DFT results

Q: What does PW6B95-D3(BJ)//ωB97X-D3(BJ) give for the reactant complex for gas-phase oxidative addition of SiH4 to NiCl2 to give NiH(SiH3)Cl2 (multiplicity = 3) (remark: not checked against measurements)?
A: The relative enthalpy at 298 K (vs. separated reactants) is -25.8 kJ mol⁻¹.